Computed values

## TaS2, freestanding sheet, two layers, parallel, S over Ta
PBE+D3(BJ) results
calculated band gap Eg: 0.00 eV

## WTe2, freestanding sheet, two layers, parallel, Te over Te
hybrid DFT (HSE06) results
calculated band gap Eg: 1.61 eV